First-principles data

r2SCAN run on Sn2Ge3 (R3m) finished: density of states within about 0.4 eV of the Fermi energy = 0.056 states/eV per atom, highest zone-center phonon frequency of the computed cell = 265.2 cm^-1
r2SCAN run on BaO₃Y₂ (C2/m) finished: density of states within about 0.4 eV of the Fermi energy = 0.354 states/eV per atom, G_Hill = 71.74 GPa, Young's modulus (Voigt–Reuss–Hill average) = 172.4 GPa, highest zone-center phonon frequency of the computed cell = 378.0 cm^-1, Poisson's ratio from the Hill-averaged bulk and shear moduli = 0.202, polycrystalline P-wave velocity = 5.514 km/s
PBEsol run on Ag₅Sn (P2/m) finished: density of states within about 0.4 eV of the Fermi energy = 0.291 states/eV per atom
HSE06 run on Sr2Mg2ZnAg3Si4 (Cm) finished: density of states within about 0.4 eV of the Fermi energy = 0.323 states/eV per atom
r2SCAN run on theta-TaN (P-6m2) finished: density of states within about 0.4 eV of the Fermi energy = 0.039 states/eV per atom, highest zone-center phonon frequency of the computed cell = 597.0 cm^-1
optB88-vdW run on CdFe₂Ti₈Zn (I4/mmm), ε_[001] = +0.75%, uniaxial finished: density of states within about 0.4 eV of the Fermi energy = 0.813 states/eV per atom
r2SCAN+SOC run on GeRu₆SiZn₄ (C2/m) finished: density of states within about 0.4 eV of the Fermi energy = 0.937 states/eV per atom, E_mix (ref. Ru₃Zn₂Si and Ru₃Zn₂Ge, both Cmmm) = 2.504 meV/atom
HSEsol run on GaPdRhZn (Cmm2) finished: density of states within about 0.4 eV of the Fermi energy = 0.242 states/eV per atom
r2SCAN+rVV10 run on NRuTa (P4/nmm) finished: density of states within about 0.4 eV of the Fermi energy = 0.568 states/eV per atom
HISS+SOC run on Ni₃Ti (Fmmm) finished: density of states within about 0.4 eV of the Fermi energy = 0.380 states/eV per atom
r2SCAN run on Ag₃Al₄Zn₅ (Cm) finished: density of states within about 0.4 eV of the Fermi energy = 0.223 states/eV per atom, G_Hill = 41.67 GPa, Young's modulus (Voigt–Reuss–Hill average) = 108.0 GPa, highest zone-center phonon frequency of the computed cell = 283.9 cm^-1, Poisson's ratio from the Hill-averaged bulk and shear moduli = 0.296, polycrystalline P-wave velocity = 4.638 km/s
OFR2 run on IrRhRuW (F222) finished: density of states within about 0.4 eV of the Fermi energy = 0.787 states/eV per atom